Calculated properties

compound & symmetry & case & theory & remark & result \\
\hline
AuPTe & Cm & -1.2% uniaxial strain along [010] & hybrid DFT (HSE06) & doubtful & mean Fermi speed 7.844 10⁵ m/s \\
TiIr & Pm-3m & at 4 GPa & hybrid DFT (HSE06) & doubtful & mean Fermi speed 7.209 10⁵ m/s \\
CsCl-type PdIn & - & +3% biaxial strain in the (111) plane & mTASK & doubtful & mean Fermi speed 11.17 10⁵ m/s \\
Pd$_{2}$CuIn & P4/mmm & +2% biaxial strain in the (110) plane, other dimensions held & WC & doubtful & mean Fermi speed 5.645 10⁵ m/s \\
L10 TiRh & - & +3% uniaxial strain along [001] & HSE12s & - & mean Fermi speed 5.591 10⁵ m/s \\
GaMnRh$_{2}$ & P4/mmm & - & WC & doubtful & mean Fermi speed 2.903 10⁵ m/s \\
ScAs & Pm-3m & on the lattice of ScSb & hybrid DFT (HSE06) & doubtful & mean Fermi speed 3.798 10⁵ m/s \\
Y$_{2}$IrZn & P4/mmm & - & r²SCAN+rVV10 & doubtful & mean Fermi speed 5.565 10⁵ m/s \\
NbMoRuCo & F-43m & - & DFT (PBEsol) & - & mean Fermi speed 1.931 10⁵ m/s; spin polarization near the Fermi level -30.79 %; maximum atom-resolved spin moment 0.469 Bohr magnetons; MCA energy (positive for easy-axis anisotropy) 0.000 meV atom⁻¹; magnetocrystalline anisotropy energy density (positive for an easy axis) 0.000 MJ/m³ \\
WC & P6$_{3}$/mmc & - & DFT (PBEsol) & doubtful & mean Fermi speed 3.615 10⁵ m/s \\
V2MoNi & P4/mmm & at 1.5 GPa & DFT (r2SCAN) & doubtful & mean Fermi speed 2.422 10⁵ m/s \\
GaAlNSb & P3m1 & - & DFT (PBEsol) & doubtful & mean Fermi speed 5.824 10⁵ m/s \\
Au$_{2}$CuAs & P4/mmm & - & DFT (r2SCAN) & doubtful & mean Fermi speed 8.598 10⁵ m/s \\
PbSiC$_{2}$ & Pmm2 & on the lattice of SnSiC2 & rev-vdW-DF2 & doubtful & mean Fermi speed 7.199 10⁵ m/s \\
Ir$_{3}$Au & I4/mmm & - & DFT-LDA & doubtful & mean Fermi speed 3.847 10⁵ m/s \\
ZnIr$_{2}$Ge & Fm-3m & - & DFT (PBEsol) & doubtful & mean Fermi speed 3.505 10⁵ m/s \\
InBi2 & P6/mmm & - & rev-vdW-DF2 & doubtful & mean Fermi speed 10.22 10⁵ m/s \\
FeSi & Pm-3m & -1% uniaxial strain along [001] & DFT (r2SCAN) & doubtful & mean Fermi speed 1.505 10⁵ m/s \\
CaAu$_{2}$ & P6/mmm & - & OFR2 & doubtful & mean Fermi speed 8.880 10⁵ m/s \\
Ni$_{3}$Ga & I4/mmm & +0.75% uniaxial strain along [110] & SOGGA11 & - & mean Fermi speed 1.568 10⁵ m/s; elastic strain energy 0.084 meV atom⁻¹; σ$_{uniaxial}$ (tensile > 0) 0.844 GPa \\
HfZrN2 & P-6m2 & started as P3m1 & DFT (PBEsol) & doubtful & mean Fermi speed 4.799 10⁵ m/s \\
Ti$_{3}$Sn & Pm-3m & +3.38% shear strain between [110] and [001] & MS2 & doubtful & mean Fermi speed 1.872 10⁵ m/s \\
Ti & P6/mmm & +0.5% uniaxial strain along [0001] & WC & - & mean Fermi speed 2.199 10⁵ m/s \\
B2 IrAl & Pm-3m & - & DFT (PBEsol) & doubtful & mean Fermi speed 3.509 10⁵ m/s \\